{"formula": "H interstitial in low-density amorphous InGaZnO₄ (5.24 g/cm³)", "case": "sample #7, 168 atoms", "xc": "r²SCAN + transition-state theory", "remark": "a learned potential made the glass; not checked against measurements", "kinetic isotope effect for diffusion, DH/DD, at 100 °C": 1.8, "kinetic isotope effect for diffusion, DH/DD, at 200 °C": 1.7, "kinetic isotope effect for diffusion, DH/DD, at 300 °C": 1.6, "kinetic isotope effect for diffusion, DH/DD, at 400 °C": 1.6}
{"formula": "interstitial H in amorphous Ga-Zn oxide (Ga:Zn = 1:1)", "case": "162-atom sample no. 3", "xc": "r²SCAN + transition-state theory", "remark": "a learned potential made the glass; not checked against measurements", "kinetic isotope effect for diffusion, DH/DD, at 100 °C": 1.9, "kinetic isotope effect for diffusion, DH/DD, at 200 °C": 1.7, "kinetic isotope effect for diffusion, DH/DD, at 300 °C": 1.6, "kinetic isotope effect for diffusion, DH/DD, at 400 °C": 1.5}